DFT results

Within DFT-PBEsol, K4Br3Cl (Pm-3m) is found to have a static relative permittivity of 5.7.

Within DFT-r2SCAN, rocksalt silver bromide (Fm-3m, no. 225) is found to have a static relative permittivity of 12.4. In the lab, it shows a static permittivity of 13.1 (rock-salt, at 1 MHz).

Within DFT-PBE, MgZnSi2O6 (R3, no. 146) is found to have a static relative permittivity of 12.1.

Within DFT-PBEsol, Zr2SiGeO8 (I-4, no. 82) is found to have a static relative permittivity of 17.1.

Within DFT-PBE, titanium dioxide (P3221, no. 154) is found to have a static relative permittivity of 8.5. Experimentally, TiO2 (phase not stated) has a static permittivity of 96 (polycrystal, 298 K, at 1 MHz).

Within DFT-PBEsol, RbO (Immm, no. 71) is found to have a static relative permittivity of 6.1.

Within DFT-PBEsol, Al2Ga4P3As3 (P1, no. 1) is found to have a static relative permittivity of 12.9.

Cs2SnBr3Cl3 (Fmm2, no. 42) was studied in DFT-PBEsol, where its static relative permittivity equals 6.7.